Calculated properties

When LuAgS2 [I41/amd] (-0.8% biaxial strain in the (100) plane) is calculated with PET-OMat-S (machine-learned potential) (remark: without LO-TO splitting), the maximum zone-center phonon frequency (no LO-TO splitting) is 300 1/cm.